* Li3Se4 (C2, no. 5), gap: own, wavelength: 193, period: 100, width: 30, height: 150: Meep, on r²SCAN+rVV10 wire-grid PER at 193 nm 38.3 dB, TM transmittance of the wire-grid polarizer at 193 nm 26 %
* CsCaInS3 (Cmcm), gap: G0W0, wavelength: 193, period: 100, width: 30, height: 150: Meep, on r²SCAN with the gap of G₀W₀@r²SCAN wire-grid PER at 193 nm 40.9 dB, TM transmittance of the wire-grid polarizer at 193 nm 17 %
* calcium indium sulfide (CaIn2S4) (Cccm, no. 66), gap: HSE06, wavelength: 193, period: 100, width: 30, height: 150: Meep, on r²SCAN with the gap of HSE06 wire-grid PER at 193 nm 31.8 dB, TM transmittance of the wire-grid polarizer at 193 nm 25 %
* Fe2BaSe3 (Pmc21, no. 26), gap: HSE06, wavelength: 193, period: 100, width: 30, height: 150: Meep, on r²SCAN with the gap of HSE06 wire-grid PER at 193 nm 34.6 dB, TM transmittance of the wire-grid polarizer at 193 nm 27 %
* Sn3In8Zn3N14 (P21, no. 4): Meep, on r²SCAN+rVV10 with the gap of HSE06 wire-grid PER at 193 nm 50.8 dB, TM transmittance of the wire-grid polarizer at 193 nm 27 %
* AlIr2ReY4CaH24 (P3m1, no. 156): Meep, on r²SCAN with the gap of HSE06 wire-grid PER at 193 nm 38.8 dB, TM transmittance of the wire-grid polarizer at 193 nm 26 %
* Ge4O3Se5 (P2): Meep, on r²SCAN with the gap of HSE06 wire-grid PER at 193 nm 38.7 dB, TM transmittance of the wire-grid polarizer at 193 nm 26 %
* ordered GdScW0.75Mo0.25O6 (P1, no. 1), gap: HSE06, wavelength: 193, period: 100, width: 30, height: 150: Meep, on r²SCAN with the gap of HSE06 wire-grid PER at 193 nm 39.9 dB, TM transmittance of the wire-grid polarizer at 193 nm 29 %
* orthorhombic zinc germanium nitride: Meep, on r²SCAN with the gap of HSE06 wire-grid PER at 193 nm 22.5 dB, TM transmittance of the wire-grid polarizer at 193 nm 15 %
* manganese niobate (MnNb2O6) (Pbcn, no. 60), gap: HSE06, wavelength: 193, period: 100, width: 30, height: 150: Meep, on r²SCAN+U with the gap of HSE06 wire-grid PER at 193 nm 37.3 dB, TM transmittance of the wire-grid polarizer at 193 nm 22 %
* ilmenite NiTiO3 (R-3): Meep, on r²SCAN with the gap of HSE06 wire-grid PER at 193 nm 34.8 dB, TM transmittance of the wire-grid polarizer at 193 nm 27 %
* Ca2AgI5 (C2/m): Meep, on r²SCAN with the gap of HSE06 wire-grid PER at 193 nm 35.6 dB, TM transmittance of the wire-grid polarizer at 193 nm 29 %
* ordered Sr2AlTa0.5Nb0.5O6 (P4/mmm, no. 123), gap: HSE06, wavelength: 193, period: 100, width: 30, height: 150: an index that was given by hand (remark: with an index that was given by hand) wire-grid PER at 193 nm 46.7 dB, TM transmittance of the wire-grid polarizer at 193 nm 27 %, real part of the film's complex refractive index at 193 nm 2.25, optical constant k of the film at 193 nm 1.21
* ordered RbInTe0.5S1.5 (C2/c, no. 15): Meep, on r²SCAN+rVV10 with the gap of HSE06 wire-grid PER at 193 nm 35.4 dB, TM transmittance of the wire-grid polarizer at 193 nm 26 %
* Rb8Ge4Sb4O3S13I4 (P1, no. 1): Meep, on r²SCAN+rVV10 with the gap of HSE06 wire-grid PER at 193 nm 45.0 dB, TM transmittance of the wire-grid polarizer at 193 nm 27 %
* Pb2HfSnO6 (R3): Meep, on r²SCAN+rVV10 with the gap of HSE06 wire-grid PER at 193 nm 39.9 dB, TM transmittance of the wire-grid polarizer at 193 nm 26 %
* CdHfS3 (R-3): Meep, on r²SCAN with the gap of HSE06 wire-grid PER at 193 nm 37.8 dB, TM transmittance of the wire-grid polarizer at 193 nm 25 %
* Sb4O4BrF3 (P-1): Meep, on r²SCAN+rVV10 with the gap of HSE06 wire-grid PER at 193 nm 51.5 dB, TM transmittance of the wire-grid polarizer at 193 nm 28 %
* Mn2GeO6 (P42/mnm): Meep, on r²SCAN+U with the gap of HSE06 wire-grid PER at 193 nm 28.2 dB, TM transmittance of the wire-grid polarizer at 193 nm 28 %
* InBiO2 (R-3m, no. 166): Meep, on r²SCAN+rVV10 wire-grid PER at 193 nm 13.2 dB, TM transmittance of the wire-grid polarizer at 193 nm 26 %
* Li4H2Te3 (P-3m1): Meep, on r²SCAN+D4 with the gap of HSE06 wire-grid PER at 193 nm 31.3 dB, TM transmittance of the wire-grid polarizer at 193 nm 26 %
* WV4Ta2Ti3O20 (Cmmm, no. 65), gap: own, wavelength: 193, period: 100, width: 30, height: 150: Meep, on r²SCAN+U wire-grid PER at 193 nm 35.5 dB, TM transmittance of the wire-grid polarizer at 193 nm 29 %
* Hf4C3Cl2 (P-3m1): Meep, on r²SCAN+D4 wire-grid PER at 193 nm 37.2 dB, TM transmittance of the wire-grid polarizer at 193 nm 28 %
* CsTi2SbO6 (P21/m): Meep, on r²SCAN with the gap of HSE06 wire-grid PER at 193 nm 30.9 dB, TM transmittance of the wire-grid polarizer at 193 nm 31 %
* Rb4Ge2Sb2OS7Br2 (P1), gap: HSE06, wavelength: 193, period: 100, width: 30, height: 150: Meep, on r²SCAN with the gap of HSE06 wire-grid PER at 193 nm 33.8 dB, TM transmittance of the wire-grid polarizer at 193 nm 28 %
* AlYTe2Cl2 (P2/c, no. 13): Meep, on r²SCAN with the gap of HSE06 wire-grid PER at 193 nm 30.3 dB, TM transmittance of the wire-grid polarizer at 193 nm 27 %
* SiSeS (I-42d, no. 122): Meep, on r²SCAN with the gap of HSE06 wire-grid PER at 193 nm 32.5 dB, TM transmittance of the wire-grid polarizer at 193 nm 30 %
* FeNi2S3 (P-62m, no. 189), gap: own, wavelength: 193, period: 100, width: 30, height: 150: Meep, on r²SCAN wire-grid PER at 193 nm 32.8 dB, TM transmittance of the wire-grid polarizer at 193 nm 26 %
* Sn2ZnCl6 (P1, no. 1): Meep, on r²SCAN with the gap of HSE06 wire-grid PER at 193 nm 30.8 dB, TM transmittance of the wire-grid polarizer at 193 nm 29 %
* Ir2NiKS6 (P-31m, no. 162): Meep, on r²SCAN wire-grid PER at 193 nm 26.5 dB, TM transmittance of the wire-grid polarizer at 193 nm 29 %
* praseodymium mononitride (PrN) (R3m, no. 160): Meep, on r²SCAN with the gap of HSE06 wire-grid PER at 193 nm 38.7 dB, TM transmittance of the wire-grid polarizer at 193 nm 20 %
* barium hafnium sulfide (BaHfS3) (R-3, no. 148): Meep, on r²SCAN with the gap of HSE06 wire-grid PER at 193 nm 36.9 dB, TM transmittance of the wire-grid polarizer at 193 nm 23 %